Within r2SCAN+rVV10//rev-vdW-DF2, CH₃C(O)CHC(CH₂)O(ads) → CH₃C(CH)O(ads) + CH₂CO(ads) on RhSi(011) with Si termination, MnP structure type, axes b < a < c (remark: the same calculation in rev-vdW-DF2 missed its lab check) is found to have a barrier height from the adsorbed reactant to the transition state of 1.30 eV. A Zn atom (bonded to 4 O; 2.98 Å from the defect) at an O vacancy (charge 0; the missing O was bonded to 1 In, 1 Ga and 1 Zn; nearest metals In at 1.6 Å, Ga at 1.7 Å, Zn at 2.2 Å, Zn at 3.0 Å and Ga at 3.6 Å) in a-InGaZnO₄ was studied in HSE06 on r2SCAN geometries (remark: such values missed their lab check; a learned potential made the glass), where its C_Q(⁶⁷Zn) equals 17.1 MHz.